First-principles data

According to r²SCAN, Ca2RhPtN in P4/mmm has a colour CIELAB (L*) of 82, a colour CIELAB (a*) of 1, a colour CIELAB (b*) of 8 and a colour CIELAB (C*) of 8.
According to r²SCAN, CaNiAl5 in P4/mmm has a colour CIELAB (L*) of 82, a colour CIELAB (a*) of -3, a colour CIELAB (b*) of 4 and a colour CIELAB (C*) of 5.
At the r²SCAN level, ScPd3Ga in Cmcm shows a colour CIELAB (L*) of 75, a colour CIELAB (a*) of -1, a colour CIELAB (b*) of 8 and a colour CIELAB (C*) of 8.
At the r²SCAN level, Ag2ZnGa in Imm2 shows a colour CIELAB (L*) of 89, a colour CIELAB (a*) of -2, a colour CIELAB (b*) of 1 and a colour CIELAB (C*) of 2.